Task: estimate the r2SCAN on HSE06 geometries result for Tc on Ga's site in beta-Ga2O3 (space group C2/m) (charge +1, spin 3/2, on the Ga site with 6 O at a mean 2.00 Å, about Cs symmetry, nucleus: Ga with 4 O at 1.82 to 1.89 Å, 3.36 Å from the atom with the most spin).
Answer: ⁶⁹Ga quadrupole coupling constant 19.0 MHz and spin density integrated over the atom's Voronoi cell 0.005 electrons